Task: estimate the HISS result for the HfRuSb(110) surface in F-43m, #216 (8.8 Å thick film) (remark: doubtful: it includes the strain energy of another functional's geometry).
Answer: surface energy 1.58 J/m2

Q: What does r2SCAN+rVV10 give for the Cs2F4O2W(010) surface in C2/m, #12 (9.2 Å thick film) (remark: doubtful: it includes the strain energy of another functional's geometry)?
A: The surface energy is 0.31 J/m2.

Q: What does r2SCAN+SOC give for the Br2Cl4Rb2Zr(010) surface in C2/m, #12 (10.9 Å thick film)?
A: The surface energy is 0.10 J/m2.

Task: estimate the SevenNet-l3i5 (machine-learned potential) result for the Cu4Hf2Ni3(001) surface in C2/m, #12 (18.1 Å thick film).
Answer: surface energy 1.53 J/m2

Q: What does GGA-PBEsol give for the AgBaTe3V(001) surface in P21/m, #11 (9.5 Å thick film)?
A: The surface energy is 0.37 J/m2.

Q: What does HSE12s give for the GaHf4N2Sn(11-20) surface in P-6m2, #187 (8.0 Å thick film) (remark: doubtful: it includes the strain energy of another functional's geometry)?
A: The surface energy is 1.77 J/m2.

Q: What does r²SCAN give for the Ni4Sn2YZn(11-20) surface in R-3m, #166 (4.2 Å thick film)?
A: The surface energy is 1.35 J/m2.

Task: estimate the mBEEF result for the D022 Ni3W(100) surface (5.3 Å thick film) (remark: doubtful: it includes the strain energy of another functional's geometry).
Answer: surface energy 2.91 J/m2

Task: estimate the GGA-PBEsol result for the Ag2BaGa2Mg2(10-11) surface in R-3m, #166 (11.6 Å thick film).
Answer: surface energy 1.03 J/m2

Q: What does PET-OMat-S (machine-learned potential) give for the (0001) surface of CoCu6 in R-3m (14.4 Å film)?
A: The surface energy is 1.41 J/m2.

Q: What does MACE-MPA-0 (machine-learned potential) give for the Sc3Si(001) surface in Pnma, #62 (8.4 Å thick film)?
A: The surface energy is 1.34 J/m2.

Q: What does r2SCAN+SOC give for the IrV8(110) surface in I4/mmm, #139 (18.8 Å thick film) (remark: doubtful: it includes the strain energy of another functional's geometry)?
A: The surface energy is 3.04 J/m2.

Task: estimate the rev-vdW-DF2 result for the (11-20) surface of Sc2BiS in R-3m (7.6 Å film) (remark: doubtful: it includes the strain energy of another functional's geometry).
Answer: surface energy 0.99 J/m2

Q: What does HISS give for the OSrTeZn(100) surface in Cmc21, #36 (8.5 Å thick film) (remark: doubtful: it includes the strain energy of another functional's geometry)?
A: The surface energy is 0.41 J/m2.

Q: What does HSE give for the AsFeMn(10-10) surface in P-62m, #189 (5.4 Å thick film) (remark: doubtful: it includes the strain energy of another functional's geometry)?
A: The surface energy is 0.67 J/m2.

Task: estimate the r²SCAN result for the Au3Hf2(110) surface in I4/mmm, #139 (4.9 Å thick film).
Answer: surface energy 1.38 J/m2